evGW0@r2SCAN gives barium indium tantalum oxide (Ba<sub>2</sub>InTaO<sub>6</sub>) [Fm-3m, No. 225] a calculated widest gap near the Fermi level of 6.240 eV and a calculated gap between filled and empty levels of 6.240 eV.